Calculated properties

With DFT (r2SCAN), we obtain for WMoN2 in P63/mmc (-1.5% biaxial strain in the (0001) plane) a V/N of 9.9 Å³ per atom. With DFT (PBE), we obtain for Co3Li4MnO8 in R-3m (-2% (0001) biaxial strain) a V/N of 8.1 Å³ per atom.